a (111)-oriented cubic Ru₃Cu surface (space group Pm-3m) (slab thickness = 8.6 Å) was studied in vdW-DF-cx, where its density of states within about 0.2 eV of the Fermi level equals 1.721 states/eV per atom, its spin polarisation near the Fermi level equals 5.79 % and its largest spin moment on one atom equals 0.323 μB.
a (100)-oriented C54-titanium disilicide surface (slab thickness = 3.6 Å) was studied in GGA-PBEsol, where its density of states within about 0.2 eV of the Fermi level equals 0.641 states/eV per atom.
Within r2SCAN meta-GGA, a (10-10)-oriented trigonal Sn₂AuPd surface (space group P-3m1) (slab thickness = 7.3 Å) (remark: doubtful: the k-mesh, or the interpolation on it, may be too coarse) is found to have a density of states within about 0.2 eV of the Fermi level of 0.409 states/eV per atom.
Within GGA-PBE, rhombohedral NiCoSi₂As₂ (space group R3m) is found to have a density of states within about 0.2 eV of the Fermi level of 0.457 states/eV per atom.
Within revPBE, trigonal Ti₂HfC₃ (space group P-3m1) is found to have a density of states within about 0.2 eV of the Fermi level of 0.148 states/eV per atom.
Within GGA-PBEsol, a (110)-oriented body-centered cubic strontium surface (slab thickness = 16.5 Å) (remark: doubtful) is found to have a density of states within about 0.2 eV of the Fermi level of 1.133 states/eV per atom.
Within GGA-PBEsol, the (100) surface of Ni2Cu5 (space group C2/m) (4.1 Å film) is found to have a density of states within about 0.2 eV of the Fermi level of 0.909 states/eV per atom.
The (110) surface of V5S4 (space group I4/m) (18.8 Å film) was studied in GGA-PBEsol, where its density of states within about 0.2 eV of the Fermi level equals 0.788 states/eV per atom.
A (11-20) film of Bi (about 12 Å thick, with Sn for the outermost Bi) was studied in GGA-PBEsol, where its density of states within about 0.2 eV of the Fermi level equals 0.571 states/eV per atom.
A (110) film of TaNbTc2 (about 9 Å thick, with Zr for the outermost Ta) was studied in GGA-PBEsol, where its density of states within about 0.2 eV of the Fermi level equals 0.949 states/eV per atom.
Within GGA-PBEsol, a (0001)-oriented hexagonal CdAg₃ surface (space group P6₃/mmc) (slab thickness = 9.5 Å) is found to have a density of states within about 0.2 eV of the Fermi level of 0.443 states/eV per atom.
a (100)-oriented tetragonal cerium nickel borocarbide surface (space group I4/mmm) (slab thickness = 3.6 Å) was studied in r2SCAN meta-GGA, where its density of states within about 0.2 eV of the Fermi level equals 1.466 states/eV per atom.
a (110)-oriented orthorhombic Fe₂KS₃ surface (space group Cmcm) (slab thickness = 20.0 Å) was studied in DFT-LDA (remark: doubtful), where its density of states within about 0.2 eV of the Fermi level equals 0.586 states/eV per atom.
a (001)-oriented tetragonal RuTiGe surface (space group P4/nmm) (slab thickness = 18.2 Å) was studied in GGA-PBEsol, where its density of states within about 0.2 eV of the Fermi level equals 0.445 states/eV per atom.
A (001) film of PtCu2Al2 (about 13 Å thick ({110} on the underlying tetragonal axes), with Co for the outermost Cu) was studied in PBE+rVV10L, where its density of states within about 0.2 eV of the Fermi level equals 0.647 states/eV per atom, its spin polarisation near the Fermi level equals -51.27 % and its largest spin moment on one atom equals 0.942 μB.
a (11-20)-oriented trigonal VSiC₂ surface (space group P3m1) (slab thickness = 4.7 Å) was studied in GGA-PBE, where its density of states within about 0.2 eV of the Fermi level equals 0.398 states/eV per atom.